{"compound": "Ca3PbH2 (calcium lead hydride)", "space_group": "Cmcm", "system": "(110) surface plane, 20.8 Å thick layer", "method": "HSE06", "electron affinity χ [eV]": 2.70}
{"compound": "LiCl2 (lithium chloride)", "space_group": "P-1", "system": "(100) surface plane, 10.5 Å thick layer", "method": "r²SCAN", "electron affinity χ [eV]": 4.18}
{"compound": "GeP", "space_group": "R3m", "system": "sheet, 3 layers", "method": "HSE12", "remark": "doubtful", "electron affinity χ [eV]": 4.28}
{"compound": "InGa3Al2As6 (indium gallium aluminum arsenide)", "space_group": "C2", "system": "(100) surface plane, 12.1 Å thick layer", "method": "GGA-PBEsol", "electron affinity χ [eV]": 4.20}
{"compound": "K2Se5", "space_group": "C2/m", "system": "(110) surface, 12.3 Å film", "method": "HSE06", "electron affinity χ [eV]": 1.84}
{"compound": "Ca4BiTe2I", "space_group": "I4/mmm", "system": "(100) surface plane, 12.7 Å thick layer", "method": "LDA", "electron affinity χ [eV]": 3.28}
{"compound": "SrCrF6 (strontium chromium fluoride)", "space_group": "R-3m", "system": "(11-20) surface plane, 3.6 Å thick layer", "method": "r²SCAN", "electron affinity χ [eV]": 7.00}
{"compound": "Ba2TiSe4 (barium titanium selenide)", "system": "(100)-oriented slab, thickness t ≈ 7 Å (ordered-cell indices)", "method": "GGA-PBEsol", "remark": "doubtful: the smearing may have much effect on the result", "electron affinity χ [eV]": 4.16}
{"compound": "Mg2SeTe", "space_group": "R-3m", "system": "(11-20) surface plane, 10.0 Å thick layer", "method": "SCAN", "electron affinity χ [eV]": 3.98}
{"compound": "orthorhombic SiAs2", "system": "isolated sheet, 2-layer-thick film", "method": "LDA", "electron affinity χ [eV]": 4.00}
{"compound": "YSiTe3", "system": "isolated sheet", "method": "r²SCAN", "electron affinity χ [eV]": 4.64}
{"compound": "scheelite ScVO4", "system": "(001) surface plane, 13.2 Å thick layer", "method": "mTASK", "electron affinity χ [eV]": 4.56}
{"compound": "cristobalite-type GeO2", "space_group": "P41212", "system": "(101) surface plane, 4.1 Å thick layer", "method": "LDA", "electron affinity χ [eV]": 4.69}
{"compound": "Mg2GeSiO6", "space_group": "P21/c", "system": "(010) surface plane, 5.0 Å thick layer", "method": "HSE06", "electron affinity χ [eV]": 2.69}
{"compound": "PbCdSnS3 (lead cadmium tin sulfide)", "space_group": "P3m1", "system": "(11-20) surface plane, 6.0 Å thick layer", "method": "GGA-PBEsol", "electron affinity χ [eV]": 4.27}
{"compound": "2H delafossite CuAlO2", "system": "(10-10) surface plane, 12.3 Å thick layer", "method": "N12-SX", "electron affinity χ [eV]": 2.29}
{"compound": "ZnTiO3 (zinc titanium oxide)", "space_group": "P-1", "system": "(110) surface plane, 11.7 Å thick layer", "method": "HSE06", "electron affinity χ [eV]": 2.44}
{"compound": "Hf3TiS8 (hafnium titanium sulfide)", "space_group": "R-3m", "system": "isolated sheet, 2-layer-thick film", "method": "HSEsol+SOC", "electron affinity χ [eV]": 5.40}
{"compound": "SnGe2", "space_group": "I-4m2", "system": "(100) surface, 8.4 Å film, hydrogen-capped", "method": "HSE06", "electron affinity χ [eV]": 3.64}
{"compound": "CoCl3 (cobalt chloride)", "system": "neutral antisite Cl on the Co sublattice (ClCo) in a sheet, simulation box of 32 atoms", "method": "GGA-PBEsol", "electron affinity χ [eV]": 6.26}
{"compound": "MgBe2P2 (magnesium beryllium phosphide)", "space_group": "P-3m1", "system": "(10-11) surface plane, 14.0 Å thick layer", "method": "SCAN", "electron affinity χ [eV]": 3.01}
{"compound": "SrSnO3 (strontium tin oxide)", "space_group": "Cmcm", "system": "(110) surface plane, 12.2 Å thick layer", "method": "HISS", "electron affinity χ [eV]": 2.02}
{"compound": "BaO6Cl2", "space_group": "Fdd2", "system": "(010) surface, 13.3 Å film", "method": "SCAN+rVV10", "electron affinity χ [eV]": 1.59}
{"compound": "CaTiN2", "space_group": "Pmmn", "system": "(100) surface, 9.0 Å film", "method": "r²SCAN", "electron affinity χ [eV]": 2.15}